crystal & space group & functional & remark & formation energy per atom [eV per atom] \\
\hline
SnGePb8 & Imm2 & r2SCAN meta-GGA & - & 0.18 \\
LaNiRuGe$_2$ & #129 & PET-OMat-S (machine-learned potential) & - & -0.67 \\
C$_8$H$_6$N$_2$O$_2$Se$_4$ & #2 & HSE06+D3(BJ) & doubtful: it includes the strain energy of another functional's geometry & -0.06 \\
MgHg2SSe2 & P3m1 & HSE06 hybrid DFT & doubtful: it includes the strain energy of another functional's geometry & -0.48 \\
WTi$_3$Se$_8$ & #187 & HSE06+D3(BJ) & doubtful: it includes the strain energy of another functional's geometry & -0.99 \\
ZrSn2S6 & P-31c & r²SCAN+D3(BJ) & - & -0.94 \\
La$_3$CuZrS$_7$ & #173 & r2SCAN meta-GGA & - & -2.09 \\
ScLu$_2$TaO$_7$ & #63 & DFT (PBEsol) & - & -3.37 \\
Ta2IrO6 & P-3m1 & r2SCAN meta-GGA & - & -2.02 \\
CsKH$_2$Br$_4$ & #97 & DFT (PBEsol) & - & -1.16 \\
TiVO$_4$ & #119 & DFT (PBEsol) & - & -2.77 \\
Co$_3$Cu$_8$ & #12 & DFT (PBEsol) & - & 0.12 \\
BaCoGa$_6$ & #123 & r2SCAN meta-GGA & - & -0.32 \\
Zr$_2$ReTe$_6$ & #12 & HSE06 hybrid DFT & doubtful: it includes the strain energy of another functional's geometry & -0.62 \\
WSn$_2$S$_6$ & #148 & MS-B86bl & doubtful: it includes the strain energy of another functional's geometry & -0.29 \\
Al$_5$N$_2$P$_2$Bi & #119 & vdW-DF3-opt1 & doubtful: it includes the strain energy of another functional's geometry & -0.56 \\
Fe$_6$PtPd & #8 & HSE06 hybrid DFT & doubtful: it includes the strain energy of another functional's geometry & -0.18 \\
TiSi$_2$O$_6$ & #21 & MACE-MPA-0 (machine-learned potential) & - & -3.03 \\
Cu2ZnVS4 & I-42m & r2SCAN meta-GGA & - & -0.75 \\
Mn$_2$RuGaN & #123 & TPSS & doubtful: it includes the strain energy of another functional's geometry & -0.17 \\
CeYAu$_4$In$_2$ & #123 & DFT (PBEsol) & - & -0.67 \\
RhCo$_5$Ni$_4$ & #156 & SevenNet-0 (machine-learned potential) & - & 0.07 \\
ordered Ge$_{0.5}$Sn$_{0.5}$C & #156 & DFT (PBEsol) & - & 0.77 \\
cubic perovskite LaCuO$_3$ & - & RPA@r²SCAN & - & -2.13 \\